When the point defect Cl_i in TaN (tantalum nitride) in P-6m2, no. 187 (minimum-energy configuration, Cl_N plus kicked-out N, Cl coordination 6 Ta + 4 N, off-lattice host N, Cl2(g) as the Cl reservoir) is calculated with RPBE on rescaled r2SCAN geometries (remark: not checked against measurements; the small cell strains the interstitial, raising its energy), the solution energy E_sol excluding zero-point energy is 9.12 eV and the E_sol incl. r2SCAN ZPE is 9.18 eV.
When La_i in amorphous Ru70Ta30 (relaxed from the largest voids, site-averaged) is calculated with RPBE on r2SCAN geometries (remark: not checked against measurements; a learned potential made the glass), the formation energy in the La-rich limit (bulk La reference) is 1.04 eV and the E_sol at the saddle point of the easiest hop, referenced to bulk La is 3.29 eV.
We ran optB86b-vdW on r2SCAN geometries on the point defect Ga_Al in Ti2AlC (titanium aluminum carbide) in P63/mmc, no. 194 (remark: not checked against measurements) and found that its Ga impurity formation energy, referenced to bulk Ga and bulk Al is -0.21 eV.
We ran PBEsol on r2SCAN geometries on Co_i in amorphous AlN (net charge +3, Fermi energy at midgap, cell average over ground-state sites) (remark: not checked against measurements; a learned potential made the glass; an electronic state is unsure; charge or spin leaves the guest in some cells) and found that its formation energy in the Co-rich limit (bulk Co reference) is 4.00 eV and its solution energy referenced to the isolated Co atom is -1.82 eV.